Within r2SCAN, CoPtSi<sub>4</sub> in P4/mmm (at 9 gigapascals) is found to have a density of states within about 0.2 eV of the Fermi energy of 0.209 states/eV per atom, an orientationally averaged unscreened plasma frequency of 5.263 eV, a Drude ħω_p (ab-plane component) of 5.426 eV, an ω<sub>p</sub> ∥ c of 4.923 eV, an orientation-averaged ρλ product of 15.50 10⁻¹⁶ Ω m² and an in-plane ρ<sub>0</sub> × λ (⊥ c) of 15.11 10⁻¹⁶ Ω m².